Calculations on HgLaRb2F8 (space group P-1) with HSE yield a calculated band gap Eg of 2.2 eV.

Calculations on ZrAmF6 (space group Cmme) with r²SCAN yield a V/N of 14 Å^3/atom.

With r²SCAN, we obtain for AlIrNiY2 (space group Imm2) an elastic stiffness constant C11 of 176 GPa, an elastic stiffness constant C12 of 97.6 GPa, an elastic stiffness constant C13 of 86.4 GPa, an elastic stiffness constant C22 of 161 GPa, an elastic stiffness constant C23 of 62.5 GPa and an elastic stiffness constant C33 of 191 GPa.

Calculations on TlICl4 (space group Fddd) with r²SCAN+rVV10 yield a c-axis hole mass mh,c of 1.9 mₑ, a hole effective mass along b of 2.2 mₑ and an a-axis hole effective mass of 6.1 mₑ.

With r²SCAN, we obtain for Zn6La5Ca (space group Cmmm) an elastic stiffness constant C44 of 32.3 GPa, an elastic stiffness constant C55 of 33.3 GPa and an elastic stiffness constant C66 of 16.5 GPa.

Calculations on MnMg4O5 (space group C2/m) with r²SCAN+U yield an elastic stiffness constant C11 of 345 GPa, an elastic stiffness constant C12 of 66.5 GPa, an elastic stiffness constant C13 of 86.4 GPa, an elastic stiffness constant C22 of 327 GPa, an elastic stiffness constant C23 of 94.2 GPa and an elastic stiffness constant C33 of 314 GPa.

Calculations on TiTaO4 (space group I41md) with r²SCAN+U yield a main component Vzz of the EFG tensor at Ti of 3.33 ×10²¹ V/m², a Ti quadrupolar asymmetry parameter ηQ of 0.06, a magnitude of the Ti quadrupole coupling constant of 19.9 MHz, a position of the highest-frequency peak in the titanium NQR spectrum of 4.26 MHz, a main component Vzz of the EFG tensor at Ta of -10.6 ×10²¹ V/m² and a Ta quadrupolar asymmetry parameter ηQ of 0.38.

Calculations on Tl2CaOsO6 (space group C2/m) with r²SCAN yield a mean atoms-in-molecules (AIM) basin volume for Tl of 23.5 Å³, a mean atoms-in-molecules (AIM) basin volume for Ca of 11.3 Å³, a mean atoms-in-molecules (AIM) basin volume for Os of 8.8 Å³ and a mean atoms-in-molecules (AIM) basin volume for O of 13.0 Å³.

With HSE, we obtain for CeRb2CsI8 (space group P2/m) a largest sphere-integrated Ce moment magnitude of 0.77 Bohr magnetons.

With r²SCAN, we obtain for V2BaAs2 (space group I4/mmm) a largest sphere-integrated spin magnetic moment of 1.55 Bohr magnetons.

Calculations on SrCaAu4 (space group Immm) with r²SCAN yield a DOS(EF) of 0.29 per eV per atom.

With r²SCAN, we obtain for Sn5Ir3Y2 (space group Cmc21) a mean atoms-in-molecules (AIM) basin volume for Y of 15.6 Å³, a mean atoms-in-molecules (AIM) basin volume for Ir of 25.3 Å³ and a mean atoms-in-molecules (AIM) basin volume for Sn of 20.8 Å³.

Calculations on COSCl2 (space group P21/c) with r²SCAN + SOC yield a valence-band spin splitting of 0.00 meV, a coefficient α of the SOC-induced valence-band spin splitting of 0.00 eV Å, a conduction-band spin splitting Δc of 0.00 meV and a SOC-induced spin-splitting parameter α (conduction band) of 0.00 eV Å.

With r²SCAN+rVV10, we obtain for InHg2RbI4 (space group P1) a Rb 4p orbital occupancy per atom of 6.0, a mean energy of the filled rubidium 4p states measured from the valence band edge of -10.62 eV, a Hg 5d orbital occupancy per atom of 10, a mean energy of the filled mercury 5d states measured from the valence band edge of -4.78 eV, an In 5s orbital occupancy per atom of 1.1 and a mean energy of the filled indium 5s states measured from the valence band edge of -6.23 eV.

Calculations on ZnPtCo2Sc4 (space group R-3m) with r²SCAN yield a largest sphere-integrated spin magnetic moment of 1.50 Bohr magnetons.

With r²SCAN, we obtain for PdY2SrO6 (space group P21/c) a ΔE_hull of 120 meV atom⁻¹, an atomisation energy per atom of 5.76 eV/atom and a mass per unit volume of 5.68 g/cm³.